the first transition state in the aqueous cleavage of the Al-F bond of AlF2(H2O)3-F by HF (3 further explicit waters, etchant at 1 mol/L, a path on which the metal first binds the new group; at this point: Al-F forms and H transfer) was studied in ωB97M-V/SMD//B3LYP-D4, where its Al-F Wiberg bond order (bond to the leaving group) equals 0.49, its IAO net charge q(Al) of the central atom equals 1.56 e, its leaving F atom charge (IAO) equals -0.69 e and its Al-F Wiberg bond order (forming bond) equals 0.13.